Simulation summary

We ran transition-state theory on RPBE//r2SCAN+rVV10 on the reaction Si-H* + AlCl3 → Si-AlCl2* + HCl (ligand exchange on a hydrogen-ended surface) on H/Si(111) at a coverage of one H on each first-layer Si (1.15 nm² cell) (remark: not checked against measurements) and found that its log10 of the rate of crossing the barrier in s⁻¹ (from the gas at 1 Torr, per free site, 100 °C) is -20.2, its log10 of the rate of crossing the barrier in s⁻¹ (from the gas at 1 Torr, per free site, 200 °C) is -15.5, its log10 of the rate of crossing the barrier in s⁻¹ (from the gas at 1 Torr, per free site, 300 °C) is -12.5 and its log10 of the rate of crossing the barrier in s⁻¹ (from the gas at 1 Torr, per free site, 400 °C) is -10.3.